the gas-phase ligand exchange Ti(CH3)Cl3 + SiH2Cl2 → TiCl4 + SiH2ClCH3 by transition-state theory with Eckart tunneling on ωB97M-V//ωB97X-D3(BJ) (remark: not checked against measurements) → log10 of the per-collision reaction probability at 100 °C in the high-pressure limit -23.9, log10 of the per-collision reaction probability at 200 °C in the high-pressure limit -20.3, log10 of the per-collision reaction probability at 300 °C in the high-pressure limit -17.9, log10 of the per-collision reaction probability at 400 °C in the high-pressure limit -16.2